Calculated properties

crystal	space group	system	method	remark	result
SiH3SiH2SiH2 adsorbed on Co/Si-terminated CoSi(100) precovered with 3.4 CO per nm²	-	1.17 nm² cell	RPBE//rev-vdW-DF2	the same calculation in rev-vdW-DF2 missed its lab check on clean surfaces; an adsorbate has partly split	formation energy relative to SiH₄(g) and H₂(g) -1.23 eV
Zn(C₂H₅)_ads + WOF₄_ads → Zn(C₂H₅)F_ads + WOF₃_ads over W(110)	-	-	optB88-vdW//rev-vdW-DF2	the same calculation in rev-vdW-DF2 missed its lab check; a lower path, on which other bonds change too, may exist; only an estimate, as no saddle converged	reaction barrier referenced to the separately adsorbed reactants 1.14 eV
zinc-blende InP	F-43m	N on P's site next to O on P's site, charge 0, spin 1/2, about Cs symmetry, nucleus: In with 4 P at 2.56 Å, 4.25 Å from the atom with the most spin, mean of 2 alike	HSE06	the isotropic part lacks core polarization	isotropic hyperfine coupling constant a_iso for ¹¹⁵In 107 MHz; ¹¹⁵In dipolar hyperfine coupling T (A∥ = A_iso + 2T) 5.68 MHz
ZrB2	P6/mmm	Fe migration by the vacancy mechanism, on Zr's site, paired with a vacancy of Zr	r²SCAN	not checked against measurements; activation energies built on it missed their lab check	migration energy in the (001) plane 4.69 eV; Em (3D), upper bound 7.32 eV; highest transition-state energy among the impurity hops, referenced to the ground-state impurity–vacancy complex 2.02 eV
Al(CH₃)₂Cl* → Al(CH₃)₂* + Cl* on I-precovered, Al-terminated Al₃Ti(110) (6.4 I/nm²)	-	1.4 nm² cell	optB88-vdW//rev-vdW-DF2	the same calculation in rev-vdW-DF2 missed its lab check on clean surfaces' barriers; the layer has a lower arrangement that the search missed; the saddle has no imaginary mode on a rigid slab; the surface itself rearranges; counts from the reactant's rearranged layer; the top may be too high, as its layer is in a higher form than the reactant's	ETS − E(gas-phase reactant) 0.16 eV
a single Ni adatom at a close-packed step of Ag(100)	-	-	r²SCAN+rVV10	this method missed its lab check on metal adatoms; functionals disagree on its spin; one such structure, met by chance	E_ads (free-atom reference) after it has entered or rearranged the surface -3.405 eV
trigonal YOF	-	N_{O}	G₀W₀@r²SCAN + r²SCAN relaxation energies	a charge may not be stable; an unsure finite-size correction; the carriers may be the host's own; the host's gap may be too narrow; not converged with the cell's size; not checked against measurements	(+4/+5) level relative to the valence band maximum 0.36 eV
gas-phase dissociative electron attachment e⁻ + SePhCl → SeCl⁻ + Ph	-	-	CCSD(T)//ωB97X-D3(BJ)	not checked against measurements	thermodynamic threshold (T = 0 K) 0.70 eV
ZnSe (space group F-43m) doped with 3.4×10²⁰ cm⁻³ Al occupying 1.56% of the Zn sublattice	-	periodic array of neutral dopants, at the undoped r2SCAN lattice, no spin-orbit coupling	LAK on r²SCAN geometries	not checked against measurements	carrier group velocity at the Fermi surface divided by that of the pristine host band, corrected for the array's zone folding 1; Bloch character of the unfolded band at the Fermi energy 98 %; Al-projected weight of the band at EF 1.6 %; projected weight of the undoped band on the atom to be replaced, at the Fermi surface 0.7 %
exchange reaction CrO₂Cl₂(g) + AlH(CH₃)₂(g) → CrH(O)₂Cl(g) + Al(CH₃)₂Cl(g)	-	-	r²SCAN-D4 on a saddle from the learned potential OrbMol-v2	not checked against measurements; DFT didn't confirm this saddle	saddle-point electronic energy relative to the reactant asymptote on the singlet PES (step 2 of 2) -97.6 kJ/mol
fifth transition state in the aqueous cleavage of the Si-N bond of SiF2-NH in the ring SiF2NH(SiH2NH) (a cluster model of silicon nitride) by H3PO4	-	3 further explicit waters, etchant at 1 mol/L, associative path; at this point: Si-N breaks	ωB97M-V/SMD//B3LYP-D4	-	Wiberg bond order (WBO) of the silicon–nitrogen bond to the leaving group 0.08; intrinsic atomic orbital (IAO) charge on the Si center 1.94 e; IAO-derived partial atomic charge on the N being displaced -1.02 e
h-BN	-	Al_{B}–C_{B} center, at the measured lattice, charge +1, atom: Al with 4 N at 1.74 to 2.04 Å, part of the defect	PBEsol ΔSCF on r²SCAN geometries	such values missed their lab check, which had only other elements	ΔEB(Al 2p) relative to Al_B (q = 0) 1.25 eV